Computed values

crystal & system & theory & remark & ΔE$_{rxn}$ per pair of charges added to the faces (clean-slab reference, H$_2$O consumed, exothermic if negative) [eV] \\
\hline
free-standing (011) slab of polar orthorhombic (Pca21) HfO$_2$ with 8 cation layers & c as the polar axis, negative surface decorated with H⁺ and positive surface with OH⁻, 3 of each per 1×2 cell of area 74 Å² & LDA on r2SCAN+rVV10 geometries & not checked against measurements; includes the effect of the field from its faces' net charge; the bare film is only metastable; it may have no barrier to the lower form; only metastable & -2.730 \\